compound; space group; system; theory; result
Ir2TiWO8; Cmm2, #35; -1% biaxial strain in the (100) plane; PET-OMat-S (machine-learned potential); atomic volume 11 Å³ per atom
MoWNb; Cmme, #67; at 16 GPa; r²SCAN; theoretical electronic band gap 0.0 eV